wurtzite BeO (P63mc), Re on Be's site, with the pure elements as reservoirs; r2SCAN with HSE06 band edges (remark: not checked against measurements); formation energy ΔEf with the Fermi level at the center of the bandgap 11.21 eV; ground-state defect charge for EF − EV = Eg/2 1 e
alpha-quartz germanium dioxide, F(O) center, Δμi = 0 for all elements, relative to the elemental phases; HSE06 (remark: not checked against measurements); formation energy ΔEf with the Fermi level at the center of the bandgap -0.52 eV
MgZn7Se8 (F-43m), F on Se's site, an ordered alloy, on the 16e site with 3 Zn + 1 Mg neighbours at a mean 2.47 Å, with the pure elements as reservoirs; HSE06 (remark: not checked against measurements); formation energy ΔEf with the Fermi level at the center of the bandgap -1.85 eV; ground-state defect charge for EF − EV = Eg/2 1 e; energy of formation for net charge +1 with the electron chemical potential at the VBM -3.10 eV; energy of formation for net charge -1 with the electron chemical potential at the VBM 1.26 eV
Aurivillius-phase strontium bismuth tantalate (Cmc21), Hf(Sr) center, Δμi = 0 for all elements, relative to the elemental phases; HSE06 (remark: a hybrid suits this metal reservoir poorly; not checked against measurements); formation energy ΔEf with the Fermi level at the center of the bandgap -1.82 eV; ground-state defect charge for EF − EV = Eg/2 2 e; energy of formation for net charge +2 with the electron chemical potential at the VBM -5.58 eV
Ga7AlAs8 (gallium aluminum arsenide) (F-43m), Cu(Al) center, ordered alloy, chemical potentials referenced to the elemental phases; r2SCAN with HSE06 band edges (remark: not checked against measurements); formation energy ΔEf with the Fermi level at the center of the bandgap 2.01 eV; ground-state defect charge for EF − EV = Eg/2 -2 e
InSb (indium antimonide), Pd(In) center, Δμi = 0 for all elements, relative to the elemental phases; rev-vdW-DF2 with HSE06 band edges (remark: an unsure finite-size correction; not checked against measurements); formation energy ΔEf with the Fermi level at the center of the bandgap 1.41 eV; ground-state defect charge for EF − EV = Eg/2 0.00 e
galena (lead sulfide), Mn(i) center, Δμi = 0 for all elements, relative to the elemental phases; rev-vdW-DF2 with HSE06 band edges (remark: a lower state may be missing; not checked against measurements); formation energy ΔEf with the Fermi level at the center of the bandgap 0.85 eV; ground-state defect charge for EF − EV = Eg/2 2 e
Ge4Se3S (P-1), Te(Se) center, chemically ordered alloy, 2i position bonded to 3 germanium atoms at 2.56 Å on average, referenced to the pure elemental phases; rev-vdW-DF2 with HSE06 band edges (remark: not checked against measurements); formation energy ΔEf with the Fermi level at the center of the bandgap 0.53 eV; ground-state defect charge for EF − EV = Eg/2 0.00 e
trigonal Te (P3121), I on Te's site, with the pure elements as reservoirs; HSE06 (remark: an unsure finite-size correction; not checked against measurements); formation energy ΔEf with the Fermi level at the center of the bandgap 0.46 eV
Ga3AlP4 (gallium aluminum phosphide) (P-43m), I(P) center, ordered alloy, chemical potentials referenced to the elemental phases; rev-vdW-DF2 with HSE06 band edges (remark: not converged with the cell's size; not checked against measurements); formation energy ΔEf with the Fermi level at the center of the bandgap 2.35 eV; ground-state defect charge for EF − EV = Eg/2 2 e
cubic lanthanum oxide (Ia-3), W(La) center, substituting at Wyckoff site 24d with 6 O around it at a mean 2.45 Å, best-case growth environment for doping, W and La chemical potentials 0 and -3.49 eV versus their elemental reservoirs; r2SCAN with HSE06 band edges (remark: not checked against measurements); formation energy ΔEf with the Fermi level at the center of the bandgap -0.23 eV
InAl3As4 (indium aluminum arsenide) (P-43m), Cr(i) center, ordered alloy, chemical potentials referenced to the elemental phases; rev-vdW-DF2 with HSE06 band edges (remark: a lower state may be missing; not checked against measurements); formation energy ΔEf with the Fermi level at the center of the bandgap 2.14 eV; ground-state defect charge for EF − EV = Eg/2 1 e